DFT results

| Formula | Space group | Case | Method | Remark | Result |
|---|---|---|---|---|---|
| ZnMgSe2 | P-4m2 | substitutional titanium on the zinc site, chemically ordered alloy | DD-RSH-CAM | less sure for a partly filled d or f shell; this method missed its lab check | transition level above valence band (+2/+1) 0.48 eV; transition level below conduction band (+2/+1) 3.27 eV; transition level above valence band (+1/0) 1.94 eV; transition level below conduction band (+1/0) 1.81 eV |
| C | Fd-3m | As on C's site next to Be on C's site, in its lowest form at each charge | hybrid DFT (HSE06) | - | change in formation energy at a hydrostatic volume change of -1.5% (charge +1, Fermi level at the valence band top) 475 meV; change in formation energy at a hydrostatic volume change of +1.5% (charge +1, Fermi level at the valence band top) -469 meV; change in formation energy at -2% biaxial strain in the (001) plane in the most favourable orientation (charge +1, Fermi level at the valence band top) 1224 meV; change in formation energy at +2% biaxial strain in the (001) plane in the most favourable orientation (charge +1, Fermi level at the valence band top) -884 meV; change in formation energy at -1% strain under uniaxial stress along [110] in the most favourable orientation (charge +1, Fermi level at the valence band top) 185 meV; change in formation energy at +1% strain under uniaxial stress along [110] in the most favourable orientation (charge +1, Fermi level at the valence band top) -338 meV |
| a-Al2O3-coated a-InGaZnO4 | - | O vacancy with added N (charge +4; spin moment 1 μB; 1.5 Å into the amorphous Al2O3 from the interface; nearest its centre are N at 0.0 Å, O at 1.3 Å and O at 1.3 Å) in a stack | PBEsol on HSE06 geometries | atoms' shifts narrowly missed their lab check; one small model of the interface; includes a wider rearrangement of the stack; an unsure alignment; atoms move off their sites | initial-state O 1s binding-energy shift caused by the defect (one atom 3.4 Å from the defect's centre) -0.55 eV; initial-state Al 2p binding-energy shift caused by the defect (one atom 3.5 Å from the defect's centre) 0.51 eV; initial-state O 1s binding-energy shift caused by the defect (one atom 3.5 Å from the defect's centre) 0.60 eV |
| 4H-SiC | P6_3mc | germanium–vacancy complex (Ge_Si–Va_Si), hexagonal–hexagonal Si site pair, spin magnetic moment 3 μB at charge -1 and 2 μB at charge -2, in a higher-lying local minimum at charge -2 | HSE06 + one-dimensional multiphonon theory | the spin is unsure; the pair isn't bound at some charges; from an extrapolated curve; such values missed their lab check badly, and real capture can be far faster | direct multiphonon capture cross-section at 300 K (electron capture at charge -1) 3.4e-18 cm²; direct multiphonon capture cross-section at 150 K (electron capture at charge -1) 8.6e-19 cm²; direct multiphonon capture cross-section at 450 K (electron capture at charge -1) 7e-18 cm²; direct multiphonon capture coefficient at 300 K (electron capture at charge -1) 6.7e-11 cm³/s; activation energy of the capture cross-section near 300 K (electron capture at charge -1) 0.05 eV |
| Ru | P6_3/mmc | interstitial carbon paired with off-centre substitutional fluorine on the ruthenium site, pair at 4.79 Å in a cell of 96 lattice sites, no bridging host atoms, 6 Ru in the first shell of C, 3 in that of F | DFT (r2SCAN) | - | change in the relaxation volume on pairing -0.8 Å³; largest displacement of a host atom 0.29 Å; Bader charge of C -0.80 e; shortest C-Ru distance 1.92 Å; Bader charge of F -0.68 e; shortest F-Ru distance 2.16 Å |
| amorphous Al2O3 with 7.2 OH/nm² | - | band of the Al-O stretch of OH bonded to Al (mixed with the motion of the slab's own bonds; the higher in wavenumber of 2 such; one mode per cell) at the reacting site before the step O-H* + HfCl4 → O-HfCl3* + HCl, supercell cross-section 1.1 nm² | DFT-PBEsol | not checked against measurements; one small patch, and a learned potential made the glass; other bonds also changed, which the equation doesn't show; rough, from few k-points | infrared intensity (per cell, summed over both in-plane directions) 130 km/mol |
| Ruddlesden-Popper-type Sr5Ti4O13 | - | (001) film clamped to the lattice of LaNiO3, space group Ccce | r2SCAN+rVV10 | not checked against measurements | effective coordination number of Ti 5.9; largest displacement of Ti from its ideal site 0.05 Å; largest displacement of O from its ideal site 0.25 Å |
| polar orthorhombic (Pca21) Hf0.5Zr0.5O2 with Sc on 6.25% of the cation sites and Cl on 3.12% of the anion sites | - | stress-free, one quasi-random Hf15Zr15Sc2O62Cl2 cell, single domain, axis 1 the long one and 3 along the polarization as counted from fluorite | DFT (r2SCAN) | not checked against measurements | elastic constant C11 345 GPa; elastic constant C22 374 GPa; elastic constant C33 360 GPa; elastic constant C23 116 GPa; elastic constant C13 90 GPa; elastic constant C12 131 GPa |
| bare m-HfO2(001) surface | - | Cl atom (bonded to Ta; Cl-Ta 2.33 Å) of intact adsorbed TaCl5, coverage 0.95 × 10¹⁴ cm⁻² | HSE06 ΔSCF on r2SCAN+rVV10 geometries | its lab check passed, but had no case like this; the surface is metastable, as it has a lower form; at best metastable, as a reacted form is lower | core-level Cl 2p3/2 binding energy (from the vacuum level of the adsorbate-free surface, calibrated to one measured line) 204.94 eV |
| Nb(110) + 4.3 I/nm² (adsorbed on the bare surface) | - | 0.92 nm^2 surface supercell | rev-vdW-DF2//r2SCAN+rVV10 | r2SCAN+rVV10 missed its lab check on level shifts | work function 3.91 eV; change in work function from the unmodified surface -0.81 eV |
| indium gallium oxide (amorphous, 1 In per 1 Ga) | - | Ga atom (bonded to 5 O at 1.83 to 1.98 Å), defect-free, melt-quenched sample 6 | DFT (r2SCAN) | such values missed their lab check; a learned potential made the glass | quadrupole coupling C_Q of ⁷¹Ga 28.0 MHz; field-gradient asymmetry η 0.60 |
| (-111)-oriented monoclinic ZrO2 after surface hydroxylation (4.5 × 10¹⁴ OH/cm² in bridging sites) | - | Zn atom (bonded to 2 C, and to 2 O of the surface) of intact adsorbed ZnEt2, coverage 0.75 × 10¹⁴ cm⁻² | PBEsol ΔSCF on r2SCAN+rVV10 geometries | not checked against measurements; a bond of the surface opens | core-level Zn 2p3/2 binding-energy shift (relative to Zn bonded to 2 C in gaseous ZnEt2) -2.79 eV |